When NbCl5 adsorbed on bare Ge(100), with buckled dimers (p(2×2)) (coverage 0.78 per nm², intact) is calculated with r2SCAN+rVV10 in VASP (remark: this method missed its lab check; partly dissociated, with a bond stretched by over 18%), the E_ads (negative for stable adsorption) is -1.93 eV.
We ran DD-RSH-CAM on C-site Nb in beta-SiC (remark: a less sure level; a charge may not be stable) and found that its luminescence band width at 300 K for capture of an electron by the defect with charge +2 is 0.41 eV.
When vacancy-mediated Ti diffusion in ZrN (Fm3̄m) (replacing zirconium, with a zirconium-site vacancy as its partner) is calculated with r2SCAN (remark: not checked against measurements), the E_b(solute–vacancy), with E_b > 0 for attraction is 0.09 eV.
We ran r2SCAN with half a core hole on an O atom (neighbours Zn at 1.94 Å (which has 4 O), Ga at 1.96 Å (5 O), Zn at 2.03 Å (6 O), Zn at 2.07 Å (5 O)) in amorphous In-Ga-Zn oxide (In:Ga:Zn = 2:1:2) (defect-free, quenched sample 3, 1 eV broadening, energy scale calibrated to ZnO's measured peak) (remark: not checked against measurements; a learned potential made the glass) and found that its cross section at the 1st of 2 maxima in the O K-edge NEXAFS spectrum is 1.20 Mb and its oxygen K-edge photoabsorption cross section at peak 2 of 2 is 0.96 Mb.
We ran r2SCAN + a Boltzmann size-effect model on Pd₅AgP (P4/mmm) (monocrystalline with (001) top facet, current flow along [100], zero surface specularity) (remark: not checked against measurements; its bulk resistivity comes from a calculation that missed its lab check) and found that its square-wire resistivity at 295 K and 5 nm linewidth is 32.9 uOhm cm, its square-wire resistivity at 295 K and 10 nm linewidth is 20.8 uOhm cm and its square-wire resistivity at 295 K and 20 nm linewidth is 14.6 uOhm cm.
When the vacancy-Hf pair (V_Ga–Hf_In) in InGaZnO₄ (P2/m) (Ga and Zn ordered in rows, charge -1, spin 1/2, on the In site with 6 O at a mean 2.19 Å, about C1 symmetry, nucleus: Hf with 7 O at 1.97 to 2.41 Å, part of the defect, 4.5 Å from the atom with the most spin) is calculated with DD-PBE0 on HSE06 geometries (remark: the isotropic part lacks core polarization), the isotropic component of the ¹⁷⁷Hf hyperfine tensor is -0.26 MHz and the axial hyperfine constant b of hafnium-177 with A∥ = a + 2b is 0.05 MHz.
We ran ωB97M-V//ωB97X-D3(BJ) on the gas-phase dissociation AlMe(NEtMe)⁻ → AlMe + NEtMe⁻ (remark: not checked against measurements) and found that its dissociation energy at 0 K is 2.70 eV.
We ran ωB97M-V/SMD//B3LYP-D4 on the intermediate in the aqueous cleavage of the Ge-O bond of Ge(OH)3-OSiH3 (a cluster model of SiGe's oxide) by HF2⁻ (3 further explicit waters, etchant at 1 mol/L, associative path; at this point: adduct) and found that its Wiberg index of the scissile Ge–O bond to the leaving group is 0.57, its central Ge atomic charge (IAO) is 1.75 e, its IAO-derived partial atomic charge on the O being displaced is -0.99 e and its WBI of the newly formed Ge–F bond is 0.43.
We ran scalar-relativistic r2SCAN on the Ge + Se system (two neutral atoms in free space) (energetically lowest electronic state obtained) and found that its HOMO energy at 0.6 Å is -2.69 eV, its HOMO energy at 0.7 Å is -2.54 eV, its HOMO energy at 0.8 Å is -2.81 eV, its HOMO energy at 0.9 Å is -3.25 eV, its HOMO energy at 1 Å is -3.72 eV and its HOMO energy at 1.1 Å is -4.19 eV.
We ran r2SCAN+rVV10 on the reaction Ru(tmm)(CO)3 → C7H5O3Ru* + H* (by C-H scission; Ru(tmm)(CO)3 = tricarbonyl(trimethylenemethane)ruthenium) at a full inhibitor layer of 3-hexyne (bound by hexyne → C6H9* + ½ H2; 3.4 per nm²) on bare W(110) surface (slab cell with a surface area of 1.48 nm²) (remark: not checked against measurements; the top may be a constrained point on the way into the layer) and found that its transition-state level, with the zero of energy at the separated reactants is 2.75 eV, its E_a from the adsorbed state is 3.25 eV and its E_TS(inhibited) − E_TS(uninhibited), each at its best site is 8.53 eV.
We ran HSE06 on a near-interface Si dangling bond backed by three C, Al₂O₃ on 4H-SiC(0001) (0.8 Å into the 4H-SiC from interface 1, the Si face, (0001), of 4H-SiC against Al2O3, total charge +1, reaction: Si-H + H in a bond of the channel → bare Si + H2) (remark: one path at one site in one model; an end point may not be fully relaxed; this method missed its lab check) and found that its energy of the initial state relative to the neutral dangling bond alone, H2 in the gas and a hole at the valence edge of 4H-SiC is -1.33 eV.
When polar orthorhombic (Pca21) HfO₂ with Mg on 3.12% of the cation sites and compensating vacancies on 1.56% of the O sites (epitaxially strained to the (111) plane of the polar phase at +2% biaxial strain, in its own lowest-energy orientation, single Hf₃₁MgO₆₃ SQS) is calculated with PBEsol (remark: not checked against measurements), the min(a_pc, b_pc, c_pc) is 5.060 angstrom, the middle pseudocubic lattice parameter is 5.081 angstrom and the longest cell edge in the pseudocubic setting is 5.271 angstrom.
When the etch step *Hf + *OH + HBr(g) → *Hf-Br + H2O(g) (HBr turning OH into H2O; once the site has reacted with 1 HBr) on uncovered amorphous HfO₂ surface (A = 1.19 nm² per surface cell) is calculated with RPBE//r2SCAN+rVV10 (remark: not checked against measurements; one patch of a glass that a learned potential made; the barrier may be largely the molecule's release from another site), the intrinsic activation energy (relative to the adsorbed reactant) is 1.45 eV, the relative energy of the transition state, with the separated reactants as zero is 1.37 eV and the energy barrier of the back reaction from the adsorbed products is 0.33 eV.
We ran RPBE on r2SCAN geometries on vacancy-mediated Si diffusion in TaN (P6̄m2) (replacing nitrogen, with a nitrogen-site vacancy as its partner) (remark: the same calculation in r2SCAN missed its lab check; may not be converged with the cell's size) and found that its diffusion activation energy at constant vacancy concentration is 3.64 eV.
When AsH2(tBu) adsorbed on α-cristobalite SiO2(101) with 4.9 single silanols per nm² (molecularly adsorbed at 0.61 per nm²) is calculated with ωB97M-V//r2SCAN+rVV10 (remark: the same calculation in r2SCAN+rVV10 missed its lab check), the E_ads (negative for stable adsorption) is -0.55 eV.
We ran optB88-vdW//r2SCAN+rVV10 on the reaction [C6H6N]* + WCl5 → Cl* + [C6H6N]WCl4 at a full inhibitor layer of aniline (bound by aniline + OH* → C6H6N* + H2O; 4.5 per nm²), less one molecule per cell, on amorphous Al₂O₃ surface bearing 7.2 OH groups per nm² (slab cell with a surface area of 1.11 nm²) (remark: not checked against measurements; one patch of a glass that a learned potential made; the slab has a lower form) and found that its transition-state level, with the zero of energy at the separated reactants is -0.28 eV, its E_a from the adsorbed state is 0.53 eV and its reaction energy to the fully separated products, referenced to the separated reactants is -0.32 eV.
When near-interfacial V_O in an amorphous SiO₂/InGaZnO₄ bilayer, both layers amorphous (3.3 Å into the amorphous InGaZnO4 from interface 1, total charge +2, reaction: H in the O vacancy + H on a nearby anion → the vacancy + H2) is calculated with r2SCAN (remark: one path at one site in one model; not checked against measurements), the energy barrier from the initial state to the transition state is 1.24 eV, the E_TS − E_FS is 0.28 eV and the reaction energy ΔE_r (E_FS − E_IS) is 0.96 eV.
We ran PBE0-D3(BJ)/SMD//B3LYP-D4 on Ge-O bond breaking by OH⁻(aq) in GeO₂ modeled as a Ge(OH)F₂-OGe(OH)₃ cluster (with 3 extra explicit water molecules and 1 M etchant, via an associative route) (remark: this method missed its lab check; the change with temperature is unreliable) and found that its log10 of the pseudo-first-order Eyring rate constant per bond in s⁻¹ at 80 °C and 1 mol/L etchant is 4.1.
We ran B2GP-PLYP-D3(BJ)//ωB97X-D3(BJ) on gas-phase Pt(CO)(NH₃)⁺ production via e⁻ + Pt(CO)₂(NH₃) → Pt(CO)(NH₃)⁺ + CO + 2e⁻ (remark: not checked against measurements) and found that its reaction threshold energy from thermochemistry at 0 K is 8.73 eV.
We ran rev-vdW-DF2 on the reaction Ir(C2H4)* → Ir* + C2H4* on Si-terminated IrSi(011) (axes b < a < c) (remark: this method missed its lab check) and found that its activation energy from the adsorbed reactant is 1.33 eV.
We ran r2SCAN-D4//ωB97X-D3(BJ) on O atom loss from gaseous SiOClBr to form SiClBr (remark: not checked against measurements) and found that its ΔE_diss(0 K) is 5.61 eV.
When a C interstitial in periclase (MgO) (at the global minimum of its migration energy profile) is calculated with HSE06 (remark: not checked against measurements), the relaxation volume in charge state 0 is 17.9 Å³.
We ran RPBE on rescaled r2SCAN geometries on a freestanding 0.37 nm (111) film of TiN (Fm3̄m) (3 atomic layers thick, Ti-terminated top and bottom, current in the [12̄1] direction at 300 K) (remark: not checked against measurements) and found that its ballistic conductance per unit width at E − E_F = -0.2 eV is 3.09 G₀/nm, its ballistic conductance per unit width at E − E_F = -0.1 eV is 4.67 G₀/nm, its ballistic conductance per unit width at E − E_F = +0.1 eV is 4.99 G₀/nm and its ballistic conductance per unit width at E − E_F = +0.2 eV is 5.38 G₀/nm.
We ran rev-vdW-DF2 on Rh(C2H4)2Cp adsorbed on Al/Rh-terminated RhAl(110) and found that its change in zero-point vibrational energy (ZPVE) upon adsorption is 0 eV, its total net Bader charge summed over the adsorbate atoms is 0.12 e, its work function shift on adsorption at 1 adsorbate per 1.77 nm² is -0.80 eV and its top harmonic vibrational frequency of the adsorbed species is 3151 cm^-1.